Formula	Space group	System	Method	Remark	Result
tetragonal KAlTe2	P4_2/m	under biaxial strain of -3% in the (001) plane	DFT (PBEsol)	-	hole conductivity effective mass (directional harmonic mean) 0.817 mₑ; strain energy per atom 4.821 meV/atom; half-trace of the in-plane stress tensor (compression negative) -0.504 GPa
tetragonal RbMgAs	P4/nmm	-	DFT-LDA	-	hole conductivity effective mass (directional harmonic mean) 0.574 mₑ
orthorhombic Hg2Cd2S3Se	Pmm2	-	SCAN	-	hole conductivity effective mass (directional harmonic mean) 0.119 mₑ; median photon energy of the optical transitions 4.011 eV
C2HgN2Se2	C2/m	at 0.5 GPa	GLLB-SC	-	hole conductivity effective mass (directional harmonic mean) 1.134 mₑ
ScInS2	P63/mmc	+1% biaxial strain in the (10-10) plane, other dimensions held	DFT (PBEsol)	-	hole conductivity effective mass (directional harmonic mean) 0.264 mₑ; strain energy per atom 1.463 meV/atom; half-trace of the in-plane stress tensor (compression negative) 1.321 GPa
monoclinic RbNaZnS2	C2/c	-	AM05	-	hole conductivity effective mass (directional harmonic mean) 0.942 mₑ
Au2ZnSiS3Se	Cm	-	r2SCAN meta-GGA	-	hole conductivity effective mass (directional harmonic mean) 0.522 mₑ; median photon energy of the optical transitions 5.206 eV
RbTe	P-62m	at 2 GPa	DFT (PBEsol)	doubtful: the gap is so narrow that the bands may be inverted	hole conductivity effective mass (directional harmonic mean) 1.050 mₑ
tetragonal Sr4CdS5	I4/mmm	-	r2SCAN meta-GGA	-	hole conductivity effective mass (directional harmonic mean) 0.706 mₑ; GH 33.83 GPa; VRH-averaged elastic modulus E 84.13 GPa; elastic constant C11 96.26 GPa; elastic constant C12 41.37 GPa
Rb2CaMgSb2	P-4m2	on the lattice of Rb2CaMgBi2	HSE06 hybrid DFT	doubtful	hole conductivity effective mass (directional harmonic mean) 1.229 mₑ
LaScRh2Te2	P-4m2	-	SCAN+rVV10	-	hole conductivity effective mass (directional harmonic mean) 0.179 mₑ
In3Ga4P6As	Cm	-1.5% biaxial strain in the (100) plane	r2SCAN meta-GGA	-	hole conductivity effective mass (directional harmonic mean) 0.205 mₑ; strain energy per atom 5.250 meV/atom; half-trace of the in-plane stress tensor (compression negative) -2.420 GPa
rhombohedral NaHgN3O6	R3	-	BEEF-vdW	doubtful	hole conductivity effective mass (directional harmonic mean) 2.694 mₑ
triclinic C6H8O4	P1	pressurized to 4 GPa	HSE06+D3(BJ)	doubtful	hole conductivity effective mass (directional harmonic mean) 4.347 mₑ
monoclinic Cd3Zn4Te7	Cm	-	DFT (PBEsol)	-	hole conductivity effective mass (directional harmonic mean) 0.175 mₑ; GH 19.05 GPa; VRH-averaged elastic modulus E 50.22 GPa; isotropic Poisson ratio (VRH) 0.318; longitudinal sound velocity vl (polycrystalline) 3.505 km s⁻¹
monoclinic KGaGeO4	C2	-	vdW-DF2	doubtful	hole conductivity effective mass (directional harmonic mean) 4.920 mₑ